At the PBEsol level, a neutral Sn vacancy (site 2 of 3) in GeSiCSn (P3m1) (36-atom cell, from the pure elements) shows a formation energy of -1.26 eV.
At the PBEsol level, a neutral P-on-Al antisite in GaAlP2 (P3m1) (36-atom cell, from the pure elements) (remark: doubtful: it includes the strain energy of another functional's geometry) shows a formation energy of 2.81 eV.